DFT results

Q: What does r2SCAN meta-GGA give for ScAl5N6 (space group P31m)?
A: The density is 3.326 g/cm³, the mean distance to the nearest neighbour is 1.899 Å, the lattice constant a is 5.515 Å, the lattice constant c is 5.001 Å and the mean distance from the Sc site to its 4 nearest neighbours is 2.095 Å.

Q: What does DFT (PBEsol) give for Ag₄CuIn (space group P3m1, trigonal)?
A: The volume is 16.8 Å³/atom.

Q: What does DFT-LDA give for WTaMo₄ (space group Cmmm, orthorhombic)?
A: The volume is 15.5 Å³/atom.

Q: What does r2SCAN meta-GGA give for B₄P₃Sb (space group Amm2, orthorhombic) (uniaxially strained by +1.5% along [100], zero transverse strain)?
A: The mean distance to the nearest neighbour is 1.997 Å, the shortest distance from B to its first shell of neighbours is 1.930 Å and the longest distance from B to its first shell of neighbours is 2.193 Å.

Task: estimate the DFT (PBEsol) result for PbLa₂TiO₆ (space group P2₁/c, monoclinic).
Answer: mean electron mass 0.76 m_e

Task: estimate the HISS result for Hf3Zr2TiSn2 (space group Fmmm).
Answer: volume 21.3 Å³/atom

Q: What does BLYP give for Mg₂S₃O (space group P2₁, monoclinic)?
A: The energy of formation is -1.18 eV/atom.

Q: What does HSE06 hybrid DFT give for Na₃CdF₆ (space group R3, rhombohedral) (remark: without LO-TO splitting)?
A: The top optical phonon is 391 cm-1.

In experiments on unstrained SbSeBr (SbSI type, Pnma), the band gap is 1.84 eV.
Q: What does PBE0 give for SbSeBr (space group P3m1) (on the lattice of SbSeCl)?
A: The theoretical band gap is 1.63 eV.

Task: estimate the DFT (PBEsol) result for InLa2 (space group Cmcm).
Answer: density of states within about 0.2 eV of the Fermi level 1.049 states/eV per atom

Q: What does HISS give for AgZn₂AlO₄ (space group I4̄2m, tetragonal)?
A: The theoretical band gap is 2.82 eV.

Task: estimate the PET-OMat-S (machine-learned potential) result for HfNb2N (space group P4/nmm).
Answer: elastic constant C44 27.34 GPa, Poisson's ratio (Hill average) 0.386, longitudinal speed of sound in a polycrystal 4.989 km/s, transverse speed of sound in a polycrystal 2.151 km/s and elastic Debye temperature 291.5 K

Q: What does r²SCAN+rVV10 give for KNa₄CuO₂Se (space group P4/mmm, tetragonal)?
A: The volume is 20.4 Å³/atom.

Q: What does HSE06 hybrid DFT give for Cd2V2O7 (space group C2/m)?
A: The theoretical band gap is 3.92 eV.

Task: estimate the DFT-LDA result for H₄MgCdO₄ (space group P1, triclinic) (remark: doubtful).
Answer: hole mass (harmonic mean over directions) 1.193 m_e

Task: estimate the AM05 result for CdZnSi₂Sb₂P₂ (space group C2, monoclinic).
Answer: mean electron mass 0.12 m_e